Simulation summary

[r2SCAN] FeNi2 (space group Cmmm): volumetric mass density = 8.74 g/cm3, E_hull (compound itself excluded from the hull) = 12 meV atom⁻¹, cohesive energy Ec = 4.77 eV/atom, DOS at the Fermi level = 0.77 per eV per atom [observed: FeNi2 (awaruite, Pm-3m): density = 8.1 g/cm³ (natural mineral, specific gravity, minor Co, S and SiO2)]
[r²SCAN+rVV10] TiMoCo2Si2 (space group I-42d): volumetric mass density = 6.37 g/cm3, E_hull (compound itself excluded from the hull) = 56 meV atom⁻¹, cohesive energy Ec = 5.65 eV/atom
[r²SCAN+rVV10] RhC3O6 (space group R-3), no spin: volumetric mass density = 2.64 g/cm3, cohesive energy Ec = 5.67 eV/atom
[r2SCAN] SrYGaTe4 (space group C2/m): volumetric mass density = 4.76 g/cm3, E_hull (compound itself excluded from the hull) = 39 meV atom⁻¹, cohesive energy Ec = 3.85 eV/atom
[r²SCAN+rVV10] Ge2S3F2 (space group P2_1/c): volumetric mass density = 3.14 g/cm3, E_hull (compound itself excluded from the hull) = 5 meV atom⁻¹, cohesive energy Ec = 3.90 eV/atom
[r²SCAN+U] TiTc2O6 (space group Pbcn), no spin: volumetric mass density = 6.08 g/cm3, DOS at the Fermi level = 0.374 per eV per atom
[r²SCAN+rVV10] ZrN2O5 (space group P-1): volumetric mass density = 3.26 g/cm3, E_hull (compound itself excluded from the hull) = 61 meV atom⁻¹, cohesive energy Ec = 5.23 eV/atom
[r²SCAN+rVV10] HfSnO4 (space group Pca21): volumetric mass density = 8.35 g/cm3, cohesive energy Ec = 6.47 eV/atom